Computed values

non-crystalline Ru$_{60}$Ta$_{15}$C$_{25}$ (formed by rapid cooling of the melt) was studied in LDA on PBEsol geometries (remark: some light atoms bonded to each other; a learned potential made the glass), where its density of states at the Fermi energy N(E$_F$) equals 0.71 states/(eV atom). substitutional Mg on the Rh site at the Σ3 (111)[1$\bar{1}$0] symmetric tilt grain boundary of CsCl-type RhAl (one solute per 0.61 nm² of boundary area) was studied in PBEsol (remark: not checked against measurements; the fracture surfaces are metastable), where its change in ideal work of separation per segregant atom, Rice-Wang thermodynamic model, segregant remaining at its as-fractured site (negative if embrittling) equals -1.14 eV. the •Si≡O3 defect near the interface of SiO$_2$ on Si-strained Si$_{0.5}$Ge$_{0.5}$(001) (3.6 Å into the amorphous SiO2 from interface 2, total charge 0, reaction: Si-H + H2O → Si-OH + H2) was studied in RPBE (remark: one path at one site in one model; an end point may not be fully relaxed; not checked against measurements), where its E$_{IS}$ − [E(neutral passivated site) + E(H$_2$O, gas)] equals 0.27 eV and its energy at the top of the reaction barrier, taking the isolated uncharged passivated site plus H$_2$O in vacuum as zero equals 1.67 eV. The reaction Cd* + F* + CH3OH(g) → Cd(OCH3)* + HF(g) at a top Cd atom (originally bonded to 7 F) on CdF$_2$(111) slab (surface area of 1.50 nm² per cell) was studied in RPBE//r2SCAN+rVV10 (remark: not checked against measurements; a state may be metastable), where its reaction energy of the ligand's uptake equals 0.44 eV. Within RPBE, adsorbed Pd cluster of size n = 3 on Pt(111) (putative global minimum, unreacted with the surface) (remark: the same calculation in r2SCAN+rVV10 missed its lab check; this method wrongly makes the bulk metal magnetic) is found to have a ΔE per atom relative to bulk metal of 0.32 eV. Within HSE06-D3(BJ)//r2SCAN+rVV10, the reaction SnCl4(g) + H* → SnCl3* + HCl(g) (exchange with a surface group; the two bonds swap partners) at a surface Sn atom next to Ge on Ge(001)-(2×1)-H surface (A = 2.56 nm² per surface cell) (remark: not checked against measurements) is found to have an E$_{ads}$ of the unreacted molecule (negative = bound) of -0.62 eV, a reaction energy ΔE, separated reactants → separated products of -0.96 eV, an energy of reaction from isolated reactants to adsorbed products, before any product desorbs of -1.14 eV and an energy cost of desorbing the gaseous product from the surface of 0.19 eV. S_Ti defect at a depth of 4.2 Å in Si-terminated C49-TiSi$_2$(021) (a < c < b, off-site S after relaxation) was studied in RPBE on rescaled rev-vdW-DF2 geometries (remark: the same calculation in rev-vdW-DF2 missed its lab check on pure metals; the real surface would probably be partly covered by its own adatoms; reference state: metastable, as a structure with a displaced host atom lies lower), where its energy change on moving the impurity to this site from an equivalent site 4.5 Å below the surface equals 0.41 eV. Within HSE06, an O vacancy in the interfacial region of orthorhombic Hf$_{0.5}$Zr$_{0.5}$O$_2$(100) on amorphous Al$_2$O$_3$ (depth 5.8 Å into o-Hf$_{0.5}$Zr$_{0.5}$O$_2$ measured from interface 2, 2 Hf + 1 Zr coordination) (remark: one site in one model) is found to have a total spin moment in charge state 0 of 0.00 μB and a min. Zr-Hf distance across vacancy (charge state 0) of 3.45 Å. An O atom (bonded to 4 Zn; 2.50 Å from the defect) at interstitial H (charge -1; as H on metal; nearest metals Zn at 1.7 Å, In at 1.9 Å, Zn at 2.7 Å, Zn at 2.8 Å and Zn at 3.0 Å) in indium zinc oxide (amorphous, 1 In per 5 Zn) was studied in r2SCAN (remark: such values missed their lab check; a learned potential made the glass; usually not the lowest form at this charge; includes a lasting rearrangement of the glass), where its nuclear quadrupole coupling constant C_Q of ¹⁷O equals -1.76 MHz and its η$_Q$ equals 0.60. A defect pair of Mg incorporated on the Al sublattice and La incorporated on the Al sublattice in α-Al$_2$O$_3$ (charge 0, spin 1/2, about C1 symmetry, nucleus: O with 4 Al at 1.85 to 1.98 Å, 2.58 Å from the atom with the most spin) was studied in DD-PBE0 on HSE06 geometries, where its isotropic hyperfine parameter a for ¹⁷O equals -2.84 MHz, its anisotropic ¹⁷O hyperfine coupling constant b (A∥ = a + 2b) equals -3.45 MHz, its e²qQ/h for ¹⁷O equals 2.39 MHz and its Voronoi spin population of the atom equals 0.017 electrons. The gallium vacancy in the gallium core of the Lomer dislocation in gallium phosphide GaP (space group F$\bar{4}$3m) (Burgers vector 1/2⟨110⟩, line along ⟨110⟩, glide plane (001), core structure: 5/7 ring, one defect per 15.4 Å of line) was studied in r2SCAN (remark: this method missed its lab check in Si; may be much too strong, as the cell's other dislocations add to the shear; includes the potential of a charged line, which depends on the cell; the crystal between the cell's cores is strongly sheared; a neighbour fills the vacancy at the core or in the bulk), where its defect–dislocation interaction energy, attraction counted as positive, Fermi energy 0.34 eV above the valence band edge equals 3.04 eV and its defect–dislocation interaction energy, attraction counted as positive, Fermi energy 1.14 eV above the valence band edge equals 1.34 eV. the reaction HCOOH* → HCO* + OH* on Ir(111) precovered with 1.2 (EtCp) per nm² (in-plane cell area 1.61 nm²) was studied in harmonic transition-state theory on r2SCAN+rVV10//rev-vdW-DF2 (remark: the same calculation in rev-vdW-DF2 missed its lab check on clean surfaces' barriers), where its log10 of the forward rate constant in s⁻¹ at 200 °C equals 9.7, its log10 of the forward rate constant in s⁻¹ at 300 °C equals 10.0, its log10 of the forward rate constant in s⁻¹ at 400 °C equals 10.2 and its log10 of the backward rate constant in site⁻¹ s⁻¹ at 300 °C and unit coverages equals 9.4. an O vacancy with an extra NH near the interface between amorphous InGaZnO$_4$ and its amorphous SiO$_2$ overlayer (structural model 2) (2.3 Å into the a-InGaZnO$_4$ from interface 1) was studied in TASK (remark: one site in one model; the glass itself may hold the carrier; the passivant doesn't stay bonded at the defect; the defect moves or rebonds away from this site; includes a wider rearrangement of the stack; an unsure charge correction; the same calculation in HSE06 missed its lab check), where its thermodynamic transition level ε(+6/+5) relative to the valence band maximum of amorphous InGaZnO$_4$ equals 0.40 eV, its thermodynamic transition level ε(+5/+2) relative to the valence band maximum of amorphous InGaZnO$_4$ equals 0.62 eV and its thermodynamic transition level ε(+5/0) relative to the valence band maximum of amorphous InGaZnO$_4$ equals 0.58 eV. a free-standing (010) film of 6 cation layers cut from polar orthorhombic (Pca21) HfO2 (polar axis c, 2×1 cell, bare, doped with 2 Y for Hf and 1 O vacancy per 53 Å² cell, dopants in the second cation layer at the face with the higher vacuum level before doping) was studied in r2SCAN+rVV10 (remark: this method missed its lab check; includes the doped film's leaving its phase with the dopants in the middle), where its energy of segregation from the film centre (negative if exothermic) equals 0.261 eV per Y. SiH3(NMe2) adsorbed on α-cristobalite SiO2(101) with 4.9 NH2 per nm² (associative (non-dissociative) adsorption at 0.61 nm⁻²) was studied in r2SCAN+rVV10 (remark: not checked against measurements; the surface is metastable, as it has a lower form), where its E$_{ad}$ (negative values indicate attraction to the surface) equals -0.51 eV. Within r2SCAN with semicore states, an In atom (bonded to 6 O at 2.04 to 2.37 Å) in amorphous In-Ga-Zn-O (In:Ga:Zn = 1:2:1) (defect-free quenched configuration #8) (remark: such values missed their lab check, which had only other elements; a learned potential made the glass) is found to have a ¹¹⁵In nuclear quadrupole coupling constant (C_Q) of -373 MHz.